* AgPd (#59): r2SCAN meta-GGA average Fermi velocity 4.882 10⁵ m/s, polycrystalline shear modulus in the Voigt-Reuss-Hill approximation 46.37 GPa, Young's modulus (Voigt–Reuss–Hill average) 125.3 GPa, νH 0.351, longitudinal acoustic velocity (polycrystalline average) 4.259 km s⁻¹, polycrystalline shear wave velocity 2.042 km s⁻¹
* HfN (P63/mmc): DFT-LDA (remark: doubtful) average Fermi velocity 4.980 10⁵ m/s
* L12 Pd3V, uniaxial strain ∥ [001]: +3%: DFT-LDA (remark: doubtful) average Fermi velocity 2.004 10⁵ m/s
* B19 PtV (#51), uniaxial strain ∥ [100]: +1.2%: TM average Fermi velocity 3.131 10⁵ m/s, E(ε) − E(0) 2.689 meV per atom, uniaxial stress (tension positive) 4.958 GPa
* AgCuIn2 (#187): HSE06 hybrid DFT (remark: doubtful) average Fermi velocity 11.71 10⁵ m/s
* PtCuO2 (R-3m): TM (remark: doubtful) average Fermi velocity 3.265 10⁵ m/s
* Zr2SnB (R-3m): r2SCAN+rVV10 (remark: doubtful) average Fermi velocity 6.046 10⁵ m/s
* CHfSiW (#160), P = 10 GPa: r2SCAN meta-GGA average Fermi velocity 3.694 10⁵ m/s
* PdZr (#129), keeping the NbPd lattice: SCAN (remark: doubtful) average Fermi velocity 3.646 10⁵ m/s
* AuBi (#194): r2SCAN-L (remark: doubtful) average Fermi velocity 9.156 10⁵ m/s
* InPb2 (#139): DFT-LDA (remark: doubtful) average Fermi velocity 11.70 10⁵ m/s
* 3R-NbS2 (R3m), +3% uniaxial strain along [11-20]: DFT-LDA average Fermi velocity 2.527 10⁵ m/s, E(ε) − E(0) 7.992 meV per atom, uniaxial stress (tension positive) 4.556 GPa
* Co2NiW (#123): BEEF-vdW average Fermi velocity 2.239 10⁵ m/s, polycrystalline shear modulus in the Voigt-Reuss-Hill approximation 131.3 GPa, Young's modulus (Voigt–Reuss–Hill average) 336.6 GPa, elastic stiffness constant C11 385.1 GPa, elastic stiffness constant C12 179.7 GPa, elastic stiffness constant C13 203.1 GPa
* AuCu3-type uranium trialuminide, uniaxial strain ∥ [001]: +2.25%: DFT (PBEsol) (remark: not the ground state; doubtful) average Fermi velocity 1.869 10⁵ m/s
* IrRu (#164), under biaxial strain of -1% in the (0001) plane: WC average Fermi velocity 5.204 10⁵ m/s
* indium bismuthide (#187), uniaxial strain ∥ [0001]: -2%: r2SCAN+D3(BJ) average Fermi velocity 10.40 10⁵ m/s
* niobium monosulfide (#129): HSE06 hybrid DFT (remark: doubtful) average Fermi velocity 6.732 10⁵ m/s
* niobium subcarbide (#164): r2SCAN+D3(BJ)-ATM (remark: doubtful) average Fermi velocity 3.237 10⁵ m/s
* NbAu2 (P6/mmm), -4.5% biaxial strain in the (11-20) plane, other dimensions held: vdW-DF3-opt2 (remark: doubtful) average Fermi velocity 6.025 10⁵ m/s
* BaPdAs (P-6m2): HSE06 hybrid DFT average Fermi velocity 6.642 10⁵ m/s
* neptunium (#129): v2-sregTM (remark: doubtful) average Fermi velocity 2.186 10⁵ m/s
* BaIrMgSr (#160), under biaxial strain of -2.4% in the (0001) plane: r2SCAN meta-GGA (remark: doubtful) average Fermi velocity 3.269 10⁵ m/s
* DyNaO2 (#166): DFT (PBEsol) average Fermi velocity 0.500 10⁵ m/s, spin polarization near the Fermi level -100 %, largest on-site spin moment 4.811 Bohr magnetons
* VRh3 (Pm-3m), +0.8% biaxial strain in the (001) plane: r2SCAN meta-GGA average Fermi velocity 5.033 10⁵ m/s, E(ε) − E(0) 2.359 meV per atom, avg. in-plane stress (+ = tension) 3.562 GPa